Calculated properties

According to r2SCAN, Sn segregated to the (21-31) twin boundary of hcp Ru (area per solute atom of 0.93 nm²) (remark: only its sign was checked against measurements; the host has moments that may be an artifact) has a solute-induced change in the work of separation per solute atom in the Rice-Wang model, lowest-energy site on either fracture surface (negative = embrittling) of -1.95 eV and a segregation-induced change in ideal work of fracture per unit area, solute at its most stable site on either fracture surface of -0.33 J m-2.
According to r2SCAN, tungsten at the coincidence-lattice interface between Ir(111) and the N-terminated (000-1) face of wurtzite-structure AlN (A = 0.77 nm² per solute, coincidence lattice of 4:3 surface meshes, azimuthal rotation 30°, AlN strained by 1% and 1%) (remark: this method missed its lab check; an idealized interface, with no sites tried inside the AlN; the fracture surfaces are metastable; includes a transfer of charge that parted faces wouldn't have) has a Δ(2γ_int) per solute atom in the Rice-Wang model, solute on the AlN fracture surface (negative = embrittling) of 0.00 eV and a segregation-induced change in W_sep per unit area (solute staying on the AlN fracture surface) of 0.00 J m-2.
At the PBEsol level, Si at the Rh(111)/Ti(0001) coincidence interface (area per solute 1.00 nm², surface cell ratio 16:13, relative rotation 13.9°, residual Ti strain 1.6% / 1.6%) (remark: the same calculation in r2SCAN missed its lab check; an idealized interface, with no sites tried inside the Ti; a lower structure may exist; the conductor would break within itself first) shows a change in ideal work of separation per segregant atom, Rice-Wang thermodynamic model, segregant on the Rh fracture surface (negative if embrittling) of -0.64 eV.
At the RPBE level, Zr at the Σ9 (111)/(-1-15)[1-10] asymmetric tilt grain boundary in fcc Cu (one solute atom per 1.00 nm²) (remark: only its sign in r2SCAN was checked against measurements) shows a solute-induced change in the work of separation per solute atom in the Rice-Wang model, lowest-energy site on either fracture surface (negative = embrittling) of 0.38 eV.